DFT results

melt-quenched amorphous Al0.5Bi0.5O1.5; r2SCAN+rVV10 (remark: a learned potential made the glass); density: 6.36 g/cm³
melt-quenched amorphous Si0.94Al0.06O1.97; r2SCAN+rVV10 (remark: a learned potential made the glass); density: 2.229 g/cm³; Young's modulus: 72.440 GPa; mean coordination of the cations: 4.005; mean bond length: 1.627 Å; formation energy: -2.964 eV/atom
amorphous Al35Sn31In20Ga14 oxide; r2SCAN+rVV10 (remark: a learned potential made the glass); electronic dielectric constant: 3.66; static dielectric constant: 11.3
melt-quenched amorphous Zn0.51Sn0.28Ga0.21O1.385; r2SCAN+rVV10 (remark: a learned potential made the glass); density: 5.909 g/cm³; Young's modulus: 112.694 GPa; mean coordination of the cations: 4.871; mean bond length: 2.006 Å; formation energy: -1.729 eV/atom
melt-quenched amorphous In0.55Si0.25Al0.13Zn0.07O1.59; r2SCAN+rVV10 (remark: a learned potential made the glass); electronic dielectric constant: 3.49; static dielectric constant: 11.1
amorphous Al71Na29 oxide; r2SCAN+rVV10 (remark: a learned potential made the glass); density: 2.747 g/cm³; Young's modulus: 104.622 GPa; mean coordination of the cations: 4.622; mean bond length: 2.002 Å; formation energy: -2.985 eV/atom
amorphous Zn45In34Sn21 oxide; r2SCAN+rVV10 (remark: a learned potential made the glass); harmonic heat capacity (500 K): 0.468 J/(g K); harmonic heat capacity (600 K): 0.481 J/(g K)
amorphous Al53Ba47 oxide; r2SCAN+rVV10 (remark: a learned potential made the glass; this method failed its lab check; its conductivities tend to be low); Allen-Feldman thermal conductivity at 300 K: 0.596 W/(m K); thermal diffusivity at 300 K: 0.322 mm²/s